First-principles data

r²SCAN+rVV10//rev-vdW-DF2 predicts that the reaction Ru(CH2CHCHCH2)(PhEt)* → Ru(CH2CHCCH2)(PhEt)* + H* on Ru(10-15) precovered with 5.9 NH per nm² (1.69 nm² cell, PhEt: ethylbenzene) (remark: the same calculation in rev-vdW-DF2 missed its lab check on clean surfaces' barriers; the layer rearranges into a higher form than its reference, and a lower one may exist; the search may have missed a lower arrangement of the layer) has a barrier height from the adsorbed reactant to the transition state of 1.74 eV and an E_a,app (from the gas-phase reactant) of -1.48 eV.

rev-vdW-DF2 gives the reaction Rh(acac)(cod)* → Rh(acac)* + cod* on Rh(111) precovered with 23.5 B per nm² (1.57 nm² cell, acac: acetylacetonate, cod: 1,5-cyclooctadiene) (remark: this method missed its lab check on clean surfaces' barriers; the surface itself rearranges; an adsorbed state may be short-lived; the layer has a lower arrangement that the search missed; the barrier may be far too high, as the path may not begin at the reactant's lowest pose; the layer rearranges into a higher form than its reference, and a lower one may exist; the search may have missed a lower arrangement of the layer; the path may rise further; only an estimate, as no saddle converged) a barrier height from the adsorbed reactant to the transition state of 0.67 eV.